thermal atomic layer deposition of iridium on Ir(211) with iridium acetylacetonate (Ir(acac)3) followed by O2 and then H2, doses: 10 Pa for 2 s then 100 Pa for 10 s then 100 Pa for 10 s, with 5 s purges, acac: acetylacetonate
functional: a mean-field microkinetic model on rev-vdW-DF2 (worse than guessing on published processes)
remark: this model missed its lab check; every site acts as a step edge in the model; the model has no sink for the precursor's carbon, so any that stays limits growth; etching; that may be false, as this functional puts deposition too far uphill; the outcome rests on a by-product's vapour pressure, which is very unsure; etching may be this functional's error
net growth per cycle (GPC) of Ir at 400 °C: -5.9 atoms/nm²